First-principles data

Pt1 S2 Se2 Sn1 (C2/m, no. 12) | DFT-LDA (remark: doubtful) | average DOS within approximately ±0.2 eV of the Fermi level 0.070 states/eV per atom
Ga2TeSe (Cm), sheet, 1 layer | PBE+D3(BJ) (remark: doubtful) | electron affinity χ 3.8 eV
(010) Co2 Fe1 Pt1 surface (C2/m, no. 12), film 5.2 angstroms in thickness | EAM (force field) | surface energy γ 2.6 J/m^2
Mn1 Ni9 Pt2 (P2/m, no. 10), copper substituting for platinum, on 1 of 4 sublattice sites | DFT (PBEsol) | average DOS within approximately ±0.4 eV of the Fermi level 1.335 states/eV per atom | spin polarisation in the vicinity of the Fermi level -34.31 % | M_tot per cell 17.82 μ_B | highest spin moment of any atom 3.074 μ_B
(100) Hf1 Si2 Ti1 surface (Pmn2_1, no. 31), film 3.7 angstroms in thickness | DFT (PBEsol) | E_vac − E_F 4.2 eV
Sn6Ge8Si3C3 (Pm) | RPBE (remark: doubtful: it includes the strain energy of another functional's geometry) | ΔE_mix vs. R3m Sn3Ge4Si3 and R3m Sn3Ge4C3 40.12 meV atom⁻¹
Al4 Ga1 In1 N6 (Cm, no. 8), neutral indium-on-aluminum antisite (site 2 of 4), 36-atom supercell, referenced to the pure elements | PET-OMat-S+D3(BJ) (machine-learned potential) | formation enthalpy 3.5 eV
(110) fluorite SrF2 surface, film 6.0 angstroms in thickness | DFT (PBE) | ionisation energy 5.7 eV [measured: SrF2 (Fm-3m): ionisation energy = 10.96 eV (printed as work function, Fermi energy plus half the gap)]
Mo1 Se1 Te1 (P-3m1, no. 164), 2D sheet, N = 2 layers | DFT (r2SCAN) | ionisation energy 5.6 eV
NbSiAs, (100) film, about 10 Å thick, with Sn for the outermost As | DFT (PBE) | average DOS within approximately ±0.2 eV of the Fermi level 0.499 states/eV per atom
Ge1 O12 Si4 Sn1 (C2, no. 5) | MACE-MPA-0 (machine-learned potential) | Hill-averaged shear modulus G_H 31.27 GPa | VRH Young's modulus 72.03 GPa | highest phonon frequency at q = 0 for the cell used in the calculation 1126 1/cm | Poisson's ratio from the Hill-averaged bulk and shear moduli 0.152 | longitudinal sound speed in the polycrystalline material 4.873 km/s | transverse wave speed c_T in a polycrystalline solid 3.123 km/s
(010) M'-YTaO4 surface (P2/c, no. 13), film 5.5 angstroms in thickness | HSE06@PBE | ionisation energy 8.9 eV
(010) α-PbF2 surface (Pnma, no. 62), film 5.8 angstroms in thickness | PBE0@PBE | electron affinity χ 1.1 eV
TiSiN2O (Cc) | MACE-MPA-0+D3(BJ) (machine-learned potential) (remark: doubtful: it relaxed to a cell whose proportions differ from the given one's by over 8%) | atomic volume 13 A^3/atom
Ga1 Ge1 Sb1 Te4 (R3m, no. 160), 2D sheet, 1L nanosheet | rev-vdW-DF2 | mean NN distance 2.907 Å | distance between the outermost atomic planes 10.52 Å | a 4.174 Å
F4 In1 Na1 (R-3m, no. 166), cadmium substituting for indium, on 1 of 4 sublattice sites | DFT-LDA (remark: doubtful: a missing or small moment may come from starting with too little spin, or none) | M_tot per cell 0.000 μ_B | highest spin moment of any atom 0.000 μ_B